Simulation summary

At the HSE level, the In-H pair (In_Hf–H_i) in monoclinic hafnium(IV) oxide (charge +1, spin 1/2, about C1 symmetry, nucleus: O with 3 Hf at 2.09 to 2.14 Å and 1 O at 2.32 Å, 2.32 Å from the atom with the most spin) shows a net p spin on the atom (in its PAW sphere) of 0.265 electrons.

At the HSE level, Y on Hf's site next to a vacancy of O in HfZrO4 (space group Pc) (polar orthorhombic phase, Hf and Zr in alternate (001) planes, charge 0, spin 1/2, on the O site with 2 Hf and 1 Zr at a mean 2.11 Å, about C1 symmetry, nucleus: O with 2 Hf at 2.02 to 2.21 Å and 1 Zr at 2.15 Å, 4.05 Å from the atom with the most spin) shows a net p spin on the atom (in its PAW sphere) of 0.009 electrons.

At the HSE level, the Si-vacancy pair (SiAl–VAl) in 2H-aluminium nitride (charge 0, spin 1, about C1 symmetry, nucleus: N with 3 Al at 1.86 to 1.89 Å, 3.51 Å from the atom with the most spin) shows a net p spin on the atom (in its PAW sphere) of 0.505 electrons.

At the HSE level, the N-N pair (NO–NO) in monoclinic zirconium(IV) oxide (space group P21/c, no. 14) (charge +2, spin 1, on the O site with 3 Zr at a mean 2.09 Å and the O site with 3 Zr at a mean 2.09 Å, about C1 symmetry, nucleus: O with 3 Zr at 2.07 to 2.12 Å, 2.67 Å from the atom with the most spin) (remark: the ground state is unsure) shows a net p spin on the atom (in its PAW sphere) of 0.017 electrons.

At the HSE level, the F-Hf pair (FO–HfAl) in α-aluminum(III) oxide (charge -1, spin 1/2, about C1 symmetry, nucleus: O with 4 Al at 1.86 to 1.98 Å, 3.28 Å from the atom with the most spin) shows a net p spin on the atom (in its PAW sphere) of 0.005 electrons.

According to HSE, the In-O pair (In_Ga–O_i) in monoclinic gallium sesquioxide (charge -1, spin 1/2, on the Ga site with 6 O at a mean 2.00 Å, about C1 symmetry, nucleus: O with 3 Ga at 1.86 to 1.92 Å, 2.15 Å from the atom with the most spin) (remark: this charge is never the stable one) has a net p spin on the atom (in its PAW sphere) of 0.147 electrons.